compound  case  functional  remark  nearest surface Al distance from adsorbate Br [angstrom]
atomic Br adsorbed on Al-terminated Al3Ta(110) precovered with 7.2 Br per nm²  1.4 nm² cell  rev-vdW-DF2  the surface itself rearranges; the layer rearranges into a lower form than its reference; the layer has a lower arrangement that the search missed; may include a further rebuilding of the surface  2.42